| crystal | symmetry | functional | directionally averaged Drude plasma energy [eV] |
|---|---|---|---|
| trigonal manganese cobalt germanide MnCo4Ge6 | P-3m1 | r²SCAN, from the Fermi surface | 2.91 |
| ThCr2Si2-type YIr2Si2 | - | r²SCAN, from the Fermi surface | 4.46 |
| hexagonal tantalum nickel germanide Ta2Ni3Ge | P63/mmc | r²SCAN, from the Fermi surface | 3.20 |
| LaCu2Al3 | P6/mmm | r²SCAN, from the Fermi surface | 4.47 |
| orthorhombic intermetallic Mn2Co3Al | Cmmm | r²SCAN, from the Fermi surface | 3.33 |
| LaCo3Ga2 | P6/mmm | r²SCAN, from the Fermi surface | 1.94 |
| ScCuAl | Amm2 | r²SCAN, from the Fermi surface | 2.80 |
| cubic intermetallic Rh7Sn | Fm-3m | r²SCAN, from the Fermi surface | 6.71 |
| tetragonal intermetallic ZrNi2Al5 | I4/mmm | r²SCAN, from the Fermi surface | 4.21 |
| orthorhombic intermetallic TcAl6 | Cmcm | r²SCAN, from the Fermi surface | 3.27 |
| hexagonal intermetallic HfCoGa | P-62m | r²SCAN, from the Fermi surface | 2.60 |
| monoclinic platinum boride Pt5B2 | C2/c | r²SCAN, from the Fermi surface | 5.03 |
| orthorhombic intermetallic Mn2Ir | Cmcm | r²SCAN, from the Fermi surface | 3.55 |
| cubic intermetallic TaMnIr2 | Fm-3m | r²SCAN, from the Fermi surface | 4.74 |
| orthorhombic intermetallic LaCu3Al2 | Cmmm | r²SCAN, from the Fermi surface | 4.96 |
| orthorhombic intermetallic ZrCu7Al5 | Imm2 | r²SCAN, from the Fermi surface | 4.49 |